ordered Hf0.5Zr0.5O2 in Pc, La-N pair (La_{Zr}–N_{O}), ordered alloy, lowest-energy configuration for each charge state; DD-r2SCAN (remark: the supercell may bias an open shell's anisotropy; not checked against measurements); dE_f/dε_∥ ((001) biaxial strain, tension positive, charge state +1, E_F = E_VBM) -301 meV/%; linear coefficient of E_f(ε) for uniaxial stress in the [100] direction, ε > 0 in tension, charge state +1, ε_F at the VBM -137 meV/%
Cl adatom on the Si-terminated (011) facet of IrSi, with lattice parameters b < a < c and 2.5 CH2CHCH2 per nm² preadsorbed, in-plane cell area 1.57 nm²; rev-vdW-DF2; net Bader charge of the adsorbate -0.74 e; change in surface work function after adsorption 0.31 eV; harmonic ν_max of the adsorbate 300 1/cm